First-principles data

A Ga atom (bonded to 4 O; 3.89 Å from the defect) at interstitial H (charge -1; as H on metal; nearest metals Zn at 1.7 Å, In at 2.1 Å, Zn at 2.9 Å, Ga at 3.0 Å and In at 3.2 Å) in InGaZnO4 in the amorphous phase was studied in HSE06 on r2SCAN geometries (remark: such values missed their lab check; a learned potential made the glass; usually not the lowest form at this charge; includes a lasting rearrangement of the glass), where its ⁷¹Ga NMR quadrupolar coupling parameter C_Q equals 9.6 MHz.